compound, system, method, energy change of the cation on relaxation from the neutral geometry [eV]
gaseous S(NEtMe)2, name: bis(ethylmethylamido)sulfur, ωB97M-V//ωB97X-D3(BJ), -1.03